DFT results

crystal	case	functional	remark	transition level above valence band of amorphous HfO2 (+2/0) [eV]
Ge-on-Hf substitutional defect near the amorphous HfO<sub>2</sub>/amorphous SiO<sub>2</sub> heterointerface	0.1 Å into the amorphous HfO2 from interface 2, at a site bonded to 7 O	r2SCAN meta-GGA	one site in one model; the glass itself may hold the carrier; includes a wider rearrangement of the stack; involves a charge at which the stack's own anions bond to each other; the same calculation in HSE06 missed its lab check	0.04